Crystal	Symmetry	Theory	Volume per atom [A^3/atom]
In$_2$Cr$_2$O$_7$	I$\bar{4}$	r²SCAN+U	11